First-principles data

According to rVV10, F₂HfN₂Sn (P4̄m2) has a mean electron mass of 0.32 m_e.
According to DFT-PBEsol, Ce₂O₆ScY (P3m1) (at 8 GPa) has a lattice constant a of 3.640 Å, a lattice constant c of 11.17 Å, a density of 6.611 g/cm³, a mean distance to the nearest neighbour of 2.206 Å, a shortest distance from O to its first shell of neighbours of 2.003 Å and a longest distance from O to its first shell of neighbours of 2.974 Å.
According to GLLB-SC, GaAl2As3 (P3m1) has a mean electron mass of 0.09 m_e.
According to DFT-PBE, BF₄Li (Cmcm) has a theoretical smallest direct gap of 8.377 eV.